According to DFT-r2SCAN, a Na$_{Ta}$ center in tantalum heminitride in P-31m, trigonal has a q$_{Bader}$(Na) of 0.78 e, a Na magnetic moment of 0 μB, an Ω$_{rel}$ of 1.1 Å^3 and a closest Na-N contact of 2.22 Å. According to DFT-r2SCAN, diffusion of interstitial sodium in titanium(IV) carbide in Fm-3m, cubic has a Bader charge on Na in the most stable configuration of 0.70 e, a m_Na, lowest-energy state of 0 μB, a ΔV$_{rel}$ (ground state) of 18.1 Å^3, a minimum Na-C distance in the ground state of 2.29 Å and a minimum Na-Ti distance in the ground state of 2.31 Å. At the DFT-r2SCAN level, Na on Al's site in OsAl in Pm-3m shows a q$_{Bader}$(Na) of 0.74 e, a Na magnetic moment of 0 μB, an Ω$_{rel}$ of 3.9 Å^3, a closest Na-Os contact of 2.67 Å and a closest Na-Al contact of 2.97 Å.